Calculated properties

Q: What does r2SCAN with HSE06 band edges give for the Se vacancy (V_Se) in copper titanium selenide (Cu2TiSe3) [C2/m] (4i, frac. coords. 0.42 0 0.64, growth conditions minimizing the defect's E_form)?
A: The E_form at the VBM (q = +2) is 1.35 eV, the E_form at the VBM (q = +1) is 1.75 eV, the E_form at the VBM (q = 0) is 2.40 eV and the E_form at the VBM (q = -1) is 3.16 eV.

Q: What does r2SCAN with HSE06 band edges give for the Te vacancy (V_Te) in Cu2HfSTe2 [C2/m] (4i, frac. coords. 0.07 0 0.79, growth conditions minimizing the defect's E_form) (remark: further charges may be stable)?
A: The E_form at the VBM (q = +2) is 3.18 eV, the E_form at the VBM (q = +1) is 3.17 eV, the E_form at the VBM (q = 0) is 3.17 eV and the E_form at the VBM (q = -1) is 3.97 eV.

Task: estimate the r2SCAN with HSE06 band edges result for a Se substitutional on As (Se_As) in magnesium arsenide (Mg3As2) [Ia-3] (defect on 24d at 0.27, 0, 0.25, under the growth conditions where it forms most easily).
Answer: E_form at the VBM (q = +1) -1.14 eV and E_form at the VBM (q = 0) 0.87 eV

Q: What does r2SCAN with HSE06 band edges give for a Cl substitutional on S (Cl_S) in spinel MgS4Y2 (in the growth regime where the defect forms most readily) (remark: further charges may be stable)?
A: The E_form at the VBM (q = +1) is -2.17 eV and the E_form at the VBM (q = 0) is 0.57 eV.